Computed values

H2 adsorbed on a full inhibitor layer of ethanethiol (bound by EtSH → C2H5S* + ½ H2; 5.0 per nm²) on clean TiN(100) (1.78 nm² slab cell, gas phase at 10 Pa) was studied in transition-state theory on r²SCAN+rVV10 (remark: this method missed its lab check on layers' densities and losses), where its common logarithm of the fraction of sites occupied by the intact molecule at equilibrium at 250 °C, disregarding reactions equals -9.9.
The reaction O-[C3H9Si]* + Ru(EtCp)2 → O-Ru(EtCp)* + [C3H9Si]EtCp (Ru(EtCp)2 = bis(ethylcyclopentadienyl)ruthenium) at a full inhibitor layer of (dimethylamino)trimethylsilane (bound by SiMe3(NMe2) + H* → SiC3H9* + C2H7N; 3.1 per nm²) on hydroxylated monoclinic HfO2(-111), with 2.3 terminal OH and 2.3 bridging OH per nm² (1.31 nm² cell, gas at 10 Pa) was studied in transition-state theory on rev-vdW-DF2//r²SCAN+rVV10 (remark: not checked against measurements; crowded by its periodic images; from a constrained structure, not a true saddle; with estimated vibrations), where its Arrhenius activation energy Ea with the adsorbed state as initial state, T = 250 °C equals 5.93 eV and its log10 of the forward rate constant from the adsorbed state (s⁻¹) at 250 °C equals -43.9.